The reaction BuCHCH2 → C6H11* + H* (by C-H scission; BuCHCH2 = 1-hexene) on Ru(0001) (clean surface) (1.01 nm² supercell, gas pressure 10 Pa) was studied in transition-state theory on optB88-vdW//r²SCAN+rVV10 (remark: r2SCAN+rVV10 missed its lab check on sticking probabilities; assumes that the H is carried off), where its base-10 logarithm of the per-site net rate in s⁻¹ at 150 °C, assuming no competing reactions equals 4.4, its base-10 logarithm of the per-site net rate in s⁻¹ at 250 °C, assuming no competing reactions equals 4.4, its base-10 logarithm of the per-site net rate in s⁻¹ at 350 °C, assuming no competing reactions equals 4.4 and its base-10 logarithm of the per-site net rate in s⁻¹ at 450 °C, assuming no competing reactions equals 4.3.
Within transition-state theory on r²SCAN+rVV10, the reaction BuSH → SBu* + H* (by S-H scission; BuSH = butanethiol) on a-MoO3 with 4.1 OH/nm² (Mo native oxide model) (1.46 nm² supercell, gas pressure 10 Pa) (remark: this method missed its lab check on sticking probabilities; an upper limit; from a constrained structure, not a true saddle; one patch of a glass that a learned potential made; other bonds change too; the product can fall back, so it assumes a further step that takes 1 s; with estimated vibrations) is found to have a base-10 logarithm of the per-site net rate in s⁻¹ at 150 °C, assuming no competing reactions of -11.7, a base-10 logarithm of the per-site net rate in s⁻¹ at 250 °C, assuming no competing reactions of -12.2, a base-10 logarithm of the per-site net rate in s⁻¹ at 350 °C, assuming no competing reactions of -12.5 and a base-10 logarithm of the per-site net rate in s⁻¹ at 450 °C, assuming no competing reactions of -12.7.
The reaction [C2H3O2]* + Mo(NtBu)2(NMe2)2 → NMe2* + [C2H3O2]Mo(NtBu)2(NMe2) (Mo(NtBu)2(NMe2)2 = bis(tert-butylimido)bis(dimethylamido)molybdenum) at a full inhibitor layer of acetic acid (bound by AcOH + OH* → C2H3O2* + H2O; 3.4 per nm²), less one molecule per cell, on amorphous SiO2 surface with an OH density of 4.1 nm⁻² (1.45 nm² supercell, gas pressure 10 Pa) was studied in transition-state theory on ωB97M-V//r²SCAN+rVV10 (remark: not checked against measurements; an unconfirmed saddle; one patch of a glass that a learned potential made; the separated products may be too high; the slab has a lower form; with estimated vibrations), where its base-10 logarithm of the per-site net rate in s⁻¹ at 150 °C, assuming no competing reactions equals -2.0, its base-10 logarithm of the per-site net rate in s⁻¹ at 250 °C, assuming no competing reactions equals -2.3 and its base-10 logarithm of the per-site net rate in s⁻¹ at 350 °C, assuming no competing reactions equals -2.5.
The reaction [C6H5N]H* + Hf(OtBu)4 → [C6H5N]Hf(OtBu)3* + tBuOH (Hf(OtBu)4 = tetrakis(tert-butoxo)hafnium) at a full inhibitor layer of aniline (bound by aniline + OH* → C6H6N* + H2O; 4.2 per nm²) on amorphous HfO2 surface with an OH density of 6.7 nm⁻² (1.19 nm² supercell, gas pressure 10 Pa) was studied in transition-state theory on ωB97M-V//r²SCAN+rVV10 (remark: not checked against measurements; crowded by its periodic images; from a constrained structure, not a true saddle; one patch of a glass that a learned potential made; the products lie above the transition state; with estimated vibrations), where its base-10 logarithm of the per-site net rate in s⁻¹ at 150 °C, assuming no competing reactions equals -25.4, its base-10 logarithm of the per-site net rate in s⁻¹ at 250 °C, assuming no competing reactions equals -22.1 and its base-10 logarithm of the per-site net rate in s⁻¹ at 350 °C, assuming no competing reactions equals -19.9.
The reaction HfCp(OMe)3 → C8H13HfO3* + H* (by C-H scission; HfCp(OMe)3 = (cyclopentadienyl)trimethoxohafnium) at a full inhibitor layer of butanethiol (bound by BuSH → C4H9* + S* + ½ H2; 2.7 per nm²), less one molecule per cell, on W(110) (clean surface) (1.48 nm² supercell, gas pressure 10 Pa) was studied in transition-state theory on r²SCAN+rVV10 (remark: not checked against measurements; assumes that the H is carried off; with estimated vibrations), where its base-10 logarithm of the per-site net rate in s⁻¹ at 150 °C, assuming no competing reactions equals 4.1, its base-10 logarithm of the per-site net rate in s⁻¹ at 250 °C, assuming no competing reactions equals 4.1 and its base-10 logarithm of the per-site net rate in s⁻¹ at 350 °C, assuming no competing reactions equals 3.2.
The reaction NH2* + HexSH → C6H13S* + NH3 (HexSH = hexanethiol) on amorphous Si3N4 surface with 4.3 NH2 nm⁻² and 4.3 NH nm⁻² (1.16 nm² supercell, gas pressure 10 Pa) was studied in transition-state theory on optB88-vdW//r²SCAN+rVV10 (remark: r2SCAN+rVV10 missed its lab check on sticking probabilities; a higher saddle may lie on the way; its edge-sharing tetrahedra may be unusually reactive; one patch of a glass that a learned potential made; the slab has a lower form), where its base-10 logarithm of the per-site net rate in s⁻¹ at 150 °C, assuming no competing reactions equals -3.3, its base-10 logarithm of the per-site net rate in s⁻¹ at 250 °C, assuming no competing reactions equals -3.1, its base-10 logarithm of the per-site net rate in s⁻¹ at 350 °C, assuming no competing reactions equals -3.0 and its base-10 logarithm of the per-site net rate in s⁻¹ at 450 °C, assuming no competing reactions equals -2.8.
The reaction SiH2I2 → SiH2I* + I* on Cu(111) (clean surface) (0.88 nm² supercell, gas pressure 10 Pa) was studied in transition-state theory on rev-vdW-DF2//r²SCAN+rVV10 (remark: this method missed its lab check on sticking probabilities; an upper limit; no saddle was found; the adsorbed molecule has a nearly broken bond), where its base-10 logarithm of the per-site net rate in s⁻¹ at 150 °C, assuming no competing reactions equals 4.2, its base-10 logarithm of the per-site net rate in s⁻¹ at 250 °C, assuming no competing reactions equals 4.1, its base-10 logarithm of the per-site net rate in s⁻¹ at 350 °C, assuming no competing reactions equals 3.7 and its base-10 logarithm of the per-site net rate in s⁻¹ at 450 °C, assuming no competing reactions equals 1.6.
Within transition-state theory on HSE06-D3(BJ)//r²SCAN+rVV10, the reaction [C2H5O]* + MoO2Cl2 → Cl* + [C2H5O]MoO2Cl at a full inhibitor layer of ethanol (bound by EtOH + OH* → C2H5O* + H2O; 4.1 per nm²), less one molecule per cell, on amorphous TiO2 with 4.1 OH per nm² (1.46 nm² cell, gas at 10 Pa) (remark: not checked against measurements; in the adsorbed product the ligand only bridges to the surface; no saddle was found; one patch of a glass that a learned potential made; the products lie above the transition state; with estimated vibrations) is found to have a base-10 logarithm of the per-site net rate in s⁻¹ at 250 °C, assuming no competing reactions of 4.1, a base-10 logarithm of the per-site net rate in s⁻¹ at 400 °C, assuming no competing reactions of 4.1 and a base-10 logarithm of the per-site net rate in s⁻¹ at 550 °C, assuming no competing reactions of 4.1.
The reaction Mo(MeCp)(CO)2(NO) → Mo(MeCp)(CO)(NO)* + CO (Mo(MeCp)(CO)2(NO) = dicarbonyl(methylcyclopentadienyl)(nitrosyl)molybdenum) at a full inhibitor layer of bis(dimethylamino)dimethylsilane (bound by SiMe2(NMe2)2 + H* → SiC4H12N* + C2H7N; 1.8 per nm²), less one molecule per cell, on amorphous Al2O3 surface with an OH density of 7.2 nm⁻² (1.11 nm² supercell, gas pressure 10 Pa) was studied in transition-state theory on r²SCAN+rVV10 (remark: not checked against measurements; an unconfirmed saddle; one patch of a glass that a learned potential made; the slab has a lower form; with estimated vibrations), where its base-10 logarithm of the per-site net rate in s⁻¹ at 150 °C, assuming no competing reactions equals -6.1, its base-10 logarithm of the per-site net rate in s⁻¹ at 250 °C, assuming no competing reactions equals -5.4 and its base-10 logarithm of the per-site net rate in s⁻¹ at 350 °C, assuming no competing reactions equals -4.9.
The reaction MoO2(acac)2 → MoO(acac)2* + O* (MoO2(acac)2 = bis(acetylacetonato)dioxomolybdenum) at a full inhibitor layer of butanethiol (bound by BuSH → C4H9S* + ½ H2; 5.9 per nm²) on bare Mo(110) (1.54 nm² cell, gas at 10 Pa) was studied in transition-state theory on r²SCAN+rVV10 (remark: not checked against measurements; from a constrained structure, not a true saddle; the final products' energy is unknown; with estimated vibrations), where its base-10 logarithm of the per-site net rate in s⁻¹ at 150 °C, assuming no competing reactions equals -63.3, its base-10 logarithm of the per-site net rate in s⁻¹ at 250 °C, assuming no competing reactions equals -52.2 and its base-10 logarithm of the per-site net rate in s⁻¹ at 350 °C, assuming no competing reactions equals -44.7.
Within transition-state theory on rev-vdW-DF2//r²SCAN+rVV10, the reaction MoCl5 → MoCl4* + Cl* at a full inhibitor layer of (dimethylamino)trimethylsilane (bound by SiMe3(NMe2) → SiC3H9* + C2H6N*; 1.3 per nm²) on clean C54-TiSi2(001) (1.57 nm² supercell, gas pressure 10 Pa) (remark: not checked against measurements; from a constrained structure, not a true saddle; other bonds change too; the product can fall back, so it assumes a further step that takes 1 s; the slab has a lower form; with estimated vibrations) is found to have a base-10 logarithm of the per-site net rate in s⁻¹ at 250 °C, assuming no competing reactions of -4.3, a base-10 logarithm of the per-site net rate in s⁻¹ at 400 °C, assuming no competing reactions of -2.9 and a base-10 logarithm of the per-site net rate in s⁻¹ at 550 °C, assuming no competing reactions of -2.0.
Within transition-state theory on HSE06-D3(BJ)//r²SCAN+rVV10, the reaction O-H* + Ru(EtCp)2 → O-Ru(EtCp)* + EtCpH (Ru(EtCp)2 = bis(ethylcyclopentadienyl)ruthenium) at a full inhibitor layer of ethanol (bound by EtOH + OH* → C2H5O* + H2O; 4.7 per nm²), less one molecule per cell, on amorphous Ta2O5 surface with an OH density of 4.7 nm⁻² (1.27 nm² supercell, gas pressure 10 Pa) (remark: not checked against measurements; from a constrained structure, not a true saddle; one patch of a glass that a learned potential made; the slab has a lower form; with estimated vibrations) is found to have a base-10 logarithm of the per-site net rate in s⁻¹ at 150 °C, assuming no competing reactions of -16.0, a base-10 logarithm of the per-site net rate in s⁻¹ at 250 °C, assuming no competing reactions of -13.4 and a base-10 logarithm of the per-site net rate in s⁻¹ at 350 °C, assuming no competing reactions of -11.6.